Simulation summary

1. W3SnSe5Te3 (Pm): PBE+D3(BJ) Sn-site bond length averaged over the 6 nearest neighbours 2.745 Å
2. ordered WSnS3.5Se0.5 (Pm, no. 6): r²SCAN+D3(BJ) Sn-site bond length averaged over the 6 nearest neighbours 2.681 Å